DFT results

Crystal	Space group	Case	Functional	Remark	Result
Ba3MoO6	R-3	(21-34) facet	HSE06, as a correction to r2SCAN+rVV10	-	IP (HSE06) 5.03 eV; electron affinity χ calculated with HSE06 1.25 eV
K2TiTeO6	R3	(11-20) surface	HSE06, as a correction to r2SCAN+rVV10	a learned potential puts a cut that couldn't be used 0.24 J/m² lower	IP (HSE06) 7.57 eV; electron affinity χ calculated with HSE06 3.39 eV
MgMnTi2O6	R3	(11-20) facet	HSE06, as a correction to r2SCAN+U+rVV10	a learned potential puts a cut that couldn't be used 0.30 J/m² lower	IP (HSE06) 6.73 eV; EA (HSE06, most stable surface) 3.21 eV
ordered Ga0.2Al0.8Sb	Imm2	(010) facet	HSE06, as a correction to r2SCAN+rVV10	-	IP (HSE06) 5.08 eV; EA (HSE06, most stable surface) 3.49 eV
LiBiSn3Te5	R3m	(11-20) surface	HSE06, as a correction to r2SCAN+rVV10	a learned potential puts a cut that couldn't be used 0.16 J/m² lower	IP (HSE06) 4.42 eV; EA (HSE06, most stable surface) 3.97 eV
In6IrO12	R-3	(0001) facet	HSE06, as a correction to r2SCAN+rVV10	-	IP (HSE06) 7.49 eV; EA (HSE06, most stable surface) 5.61 eV
Tb2TeS2	Immm	(010) facet, atoms: as cut	HSE06, as a correction to r2SCAN+rVV10	4f levels left out	IP (HSE06) 5.09 eV; electron affinity χ calculated with HSE06 2.60 eV
BiInSe3	R3m	(0001) facet	HSE06, as a correction to r2SCAN	from the mean of two unlike faces	IP (HSE06) 6.17 eV; electron affinity χ calculated with HSE06 4.82 eV
ZnGaAsS	Pmm2	(100) facet	HSE06, as a correction to r2SCAN+rVV10	from the mean of two faces 0.7 eV apart	IP (HSE06) 5.35 eV; EA (HSE06, most stable surface) 4.15 eV
Ga3AlSb4	P-43m	(110) surface	HSE06, as a correction to r2SCAN+rVV10	-	IP (HSE06) 4.88 eV; EA (HSE06, most stable surface) 3.73 eV
Mg2Ni2Ta2O9	P-3c1	(0001) facet	HSE06, as a correction to r2SCAN+U+rVV10	-	IP (HSE06) 6.41 eV; EA (HSE06, most stable surface) 1.33 eV
calcite-type GaBO3	R-3c	(10-14) surface	HSE06, as a correction to r2SCAN+rVV10	-	IP (HSE06) 9.35 eV; EA (HSE06, most stable surface) 2.99 eV